Compound; Symmetry; Case; Functional; Remark; Result
F-covered Si(100) at 8.5 F atoms/nm², starting from the clean p(2×2) buckled-dimer surface; -; 1.18 nm² cell; r2SCAN+rVV10; "a rebuilt layer, which a real surface needn't reach; this method missed its lab check on level shifts"; "valence band maximum of the slab relative to vacuum -6.70 eV; conduction band minimum of the slab relative to vacuum -5.47 eV"
LaAg2; Imma; r2SCAN structure, axes a < b < c; HSE06; -; "G/A (ballistic) across (001) 0.463 ×10¹⁵ S/m²; G/A (ballistic) across (100) 0.525 ×10¹⁵ S/m²; G/A (ballistic) across (010) 0.417 ×10¹⁵ S/m²; G/A (ballistic) across (110) 0.514 ×10¹⁵ S/m²; G/A (ballistic) across (101) 0.516 ×10¹⁵ S/m²; G/A (ballistic) across (011) 0.460 ×10¹⁵ S/m²"
orthorhombic ZrSi; Cmcm; Si self-interstitial; PBEsol; "the same calculation in r2SCAN missed its lab check on diffusion in compounds; a lower path may exist"; "Em along b 2.66 eV; Qb (formation plus migration), stoichiometric composition at 300 °C 7.08 eV"
4H-SiC; P6_3mc; migration of the Ge_Si–V_Si pair, path: the lowest for long-range travel, charge 0; PBEsol; "a rival form or path lies close; the pair may not be bound; not checked against measurements"; migration volume (positive if pressure raises the barrier) 10.0 Å3
gas-phase dissociative electron attachment e⁻ + SnCl3(NEt2) → SnCl2(NEt2)⁻ + Cl; -; -; ωB97M-V//ωB97X-D3(BJ); not checked against measurements; thermochemical threshold Eth(0 K) 0.27 eV
the reaction Al(CH3)Cl* → AlCl* + CH3* on Mo(321); -; -; r2SCAN+rVV10//rev-vdW-DF2; the same calculation in rev-vdW-DF2 missed its lab check; forward barrier Ea,fwd, referenced to the adsorbed reactant 0.20 eV
substitutional Zn at the Si site 4.2 Å below the Ru/Si-terminated CsCl-type RuSi(110) surface; -; -; r2SCAN+rVV10 on rescaled rev-vdW-DF2 geometries; the same calculation in rev-vdW-DF2 missed its lab check on pure metals; Zn-for-Si substitution energy vs. solid zinc and silicon 0.68 eV
RuO(C2H4)F3(a) → RuOF3(a) + C2H4(a) on the ruthenium (0001) surface; -; -; harmonic transition-state theory on rev-vdW-DF2; "this method missed its lab check on barriers; only an estimate, as no saddle converged; further bonds break past the saddle"; "200 °C forward rate constant, log10(k/s⁻¹) 8.5; 300 °C forward rate constant, log10(k/s⁻¹) 9.4; 400 °C forward rate constant, log10(k/s⁻¹) 9.9; base-10 logarithm of the per-site reverse rate constant in s⁻¹ at 300 °C and unit coverages 5.3"
α-Al2O3; -; substitutional Ni impurity at the Al site, charge -1, 2 unpaired electrons, no free-carrier scattering, 1e20 defects/cm³, averaged over directions; r2SCAN + T-matrix and Boltzmann transport; "this method missed its lab check on dopants that give free carriers; leaves out scattering by the defect's spin or reorientation"; LTC at 300 K with the defect modelled solely by its mass difference ΔM 36.0 W/mK
Al-doped rutile TiO2 with 2 Al replacing Ti and 1 O vacancy per 16 formula units; -; lowest arrangement found, (101) film at +1% biaxial strain, space group P1, the ideal rutile cell's axes; PBEsol on r2SCAN+rVV10 geometries; "this method missed its lab check; the rutile cell can't hold a distortion that may lower it; for one orientation of the dopants"; "ion-clamped dielectric constant in the a direction 6.13; optical dielectric constant along the b axis 6.16; optical dielectric constant along the c axis 7.63"
wurtzite GaN with 8.33% Li and 8.33% Nb on the cation sublattice; -; stress-free, one quasi-random Ga40Li4Nb4N48 cell, single domain; r2SCAN+rVV10; this method missed its lab check; "piezoelectric tensor component d33 4.2 pm/V; piezoelectric tensor component d31 -2.0 pm/V; piezoelectric tensor component d15 -2.8 pm/V; effective piezoelectric coefficient d33,f of a clamped film along c 2.97 pm/V"
one Y atom on free-standing graphene with a 21.8° tilt boundary of pentagons and heptagons; -; at the transition state for passing through; r2SCAN+rVV10; -; "atom-to-midplane distance of the sheet 0.24 Å; Bader charge of Y 1.93 e; m_Hirshfeld(Y) 0.02 Bohr magnetons; net magnetic moment (spin) 1 Bohr magnetons; minimum Y–C distance 2.16 Å; deformation energy of the sheet 12.47 eV"
β-Si3N4; P6_3/m; complex of a substitutional Mg impurity at the Si site and a substitutional O impurity at the N site, charge 0, spin 1/2, on the N site with 3 Si at a mean 1.74 Å, about C1 symmetry, nucleus: Mg with 3 N at 1.91 to 2.00 Å and 1 O at 1.96 Å, part of the defect, 2.0 Å from the atom with the most spin; PBEsol on HSE06 geometries; the sign means little, as η is near 1; CQ(²⁵Mg) -8.45 MHz
scandium-doped wurtzite GaN (16.7% of cation sites); -; (0001) film at -1% biaxial strain, one quasi-random Ga40Sc8N48 cell; r2SCAN+rVV10; not checked against measurements; vL along c at constant D 7.77 km/s
one calcium atom on free-standing monolayer 1H-MoS2 with a vacancy of one molybdenum and all its six sulfur neighbours; -; where it lands; r2SCAN+rVV10; -; "Bader charge of Ca 1.47 e; m_Hirshfeld(Ca) 0.04 Bohr magnetons; net magnetic moment (spin) 2 Bohr magnetons; minimum Ca–Mo distance 3.35 Å"
Sc at the Σ11 [1-10] symmetric tilt grain boundary with (113) boundary plane in fcc Rh; -; 1.19 solute atoms per nm²; PBEsol; the same calculation in r2SCAN missed its lab check; strongest-binding-site segregation energy, relative to the most stable site in bulk Rh (negative if bound) -0.27 eV
low-density non-crystalline InGaZnO4 (mass density 5.53 g/cm³); -; Zn atom (bonded to 4 O at 1.90 to 2.06 Å), defect-free, quenched sample 2; LAK on r2SCAN geometries; "such values missed their lab check; a learned potential made the glass"; ⁶⁷Zn NQCC (C_Q) -25.6 MHz
an isolated pair of neutral C and Ge atoms; -; lowest electronic state found, classical scattering by the repulsive part of the potential, C striking Ge at rest, by laboratory energy; scalar-relativistic r2SCAN; not checked against measurements; "Sn at 117 eV 60.8 eV Å²; Sn at 350 eV 100 eV Å²; Sn at 1165 eV 158 eV Å²; Sn at 3496 eV 199 eV Å²"
monoclinic ZrO2; P2_1/c; substitutional Al impurity at the Zr site, charge +1, spin 1, about C1 symmetry, nucleus: O with 3 Zr at 2.15 to 2.23 Å, 2.6 Å from the atom with the most spin; HSE06; a lower, rearranged state exists; "isotropic ¹⁷O hyperfine constant A_iso -25.0 MHz; anisotropic ¹⁷O hyperfine coupling constant b (A∥ = a + 2b) -60.0 MHz; CQ(¹⁷O) -12.9 MHz; η 0.03; atomic spin population (Voronoi partitioning) 0.782 electrons; Ns↑ − Ns↓ in the atom's PAW sphere 0.012 electrons"
amorphous Ga-Zn oxide (Ga:Zn = 5:1); -; Ga atom (bonded to 5 O at 1.87 to 2.09 Å), defect-free, quenched sample 1; HSE06 on r2SCAN geometries; "such values missed their lab check; a learned potential made the glass"; ⁷¹Ga C_Q -25.3 MHz
amorphous In-Ga-Zn oxide (In:Ga:Zn = 2:2:1); -; In atom (bonded to 5 O at 2.07 to 2.27 Å), defect-free, quenched sample 6; HSE06 on r2SCAN geometries; "such values missed their lab check, which had only other elements; a learned potential made the glass"; ¹¹⁵In C_Q -176 MHz
Al(N(CH3)2)2F(ads) on Al3Ti(110) (Al termination); -; -; rev-vdW-DF2; -; "minimum bond length from adsorbed-species aluminum to surface titanium 2.70 Å; minimum Al-Al bond length between adsorbate and surface 2.71 Å; minimum bond length from adsorbed-species nitrogen to surface aluminum 2.10 Å; minimum bond length from adsorbed-species fluorine to surface aluminum 1.92 Å; longest aluminum-nitrogen bond length in the adsorbate 1.97 Å; intramolecular C–N bond length of the adsorbed species 1.48 Å"
solid AlF3; R-3c; etch reaction AlF3(s) + 2 CH3SH(g) → AlF(SCH3)2(g) + 2 HF(g); rev-vdW-DF2//r2SCAN+rVV10; only r2SCAN+rVV10 has a lab check's verdict; overall energy of reaction per atom etched 4.29 eV
gaseous MoF2(OH)⁻; -; triplet, anion of: difluoro(hydroxo)molybdenum; B2GP-PLYP-D3(BJ)//ωB97X-D3(BJ); "the singlet is spin-contaminated, so the true gap is probably about twice this; a ground state's spin is unsure; spin-contaminated"; electronic energy difference (singlet minus triplet) 0.42 eV
gaseous NbEtF4; -; name: ethyltetrafluoroniobium; binary-encounter-Bethe (BEB) theory on Hartree-Fock orbitals with an ωB97M-V threshold; "not checked against measurements; Hartree-Fock's electronic state may differ from DFT's"; "⟨σ_ion v⟩ for Maxwellian electrons at kT_e = 2 eV 8.1e-17 m³/s; ⟨σ_ion v⟩ for Maxwellian electrons at kT_e = 3 eV 8.6e-16 m³/s; ⟨σ_ion v⟩ for Maxwellian electrons at kT_e = 5 eV 7.7e-15 m³/s; ⟨σ_ion v⟩ for Maxwellian electrons at kT_e = 10 eV 5.5e-14 m³/s"
interstitial C near the interface of SiO2 on the polar faces of 4H-SiC; -; 4.2 Å into the 4H-SiC from interface 1, the Si face, (0001), of 4H-SiC against SiO2, bonded to 1 C + 2 Si at charge +2, bonded to 1 C + 3 Si at charge -2, Fermi level at the VBM of 4H-SiC, against graphite; r2SCAN; "one site in one model; its depth differs with its charge; not checked against measurements"; "formation energy of the defect with charge q = -1 8.07 eV; formation energy of the defect with charge q = -2 10.84 eV"
wurtzite AlN with La on 8.33% of the cation sites, with the dopants filling adjacent basal planes in turn; -; stress-free, Al44La4N48 cell; PBEsol; the same calculation in r2SCAN+rVV10 missed its lab check; "high-frequency relative permittivity ε∞ perpendicular to c 5.25; ε∞ parallel to c 5.24"
rutile TiO2 supercell (8 formula units) with 1 Hf substituting for Ti; -; (101) film clamped to the lattice of MoO2, space group P1; PBEsol; "not checked against measurements; for one orientation of the dopants"; calculated band gap 2.16 eV
the first transition state in the aqueous cleavage of the Si-N bond of Si(NHSiH3)(NH2)2-NHSiH3 (a cluster model of silicon nitride) by water; -; "3 further explicit waters, in pure water, associative path; at this point: Si-O forms"; B3LYP-D4/C-PCM; -; "length of the Si–N bond to the leaving group 1.737 Å; imaginary-mode frequency νi (magnitude) 117 cm-1; length of the partially formed Si-O bond 2.617 Å; ∠(forming bond, bond to LG) 175 °"
elementary step Ni(PF3)3* → Ni(PF3)2* + PF3* on NiSi(111) with mixed Ni/Si termination; -; -; optB88-vdW//rev-vdW-DF2; this method puts whole depositions too far uphill; reaction energy for separately adsorbed reactants and products -0.46 eV
polar orthorhombic (Pca21) Hf0.5Zr0.5O2 with Ca on 3.12% of the cation sites and compensating vacancies on 1.56% of the O sites; -; (111) film at -2% biaxial strain, one quasi-random Zr16Hf15CaO63 cell, uniform polarization reversal with oxygen crossing the cation planes, through Pbcm; r2SCAN+rVV10; -; "transition-state cell volume normalized per cation site 32.40 Å3; calculated band gap (at the transition state) 3.68 eV"
gas-phase dissociative electron attachment e⁻ + Mg(EtCp) → Mg + EtCp⁻; -; -; PBE0-D3(BJ)//ωB97X-D3(BJ); not checked against measurements; thermochemical threshold Eth(0 K) 0.27 eV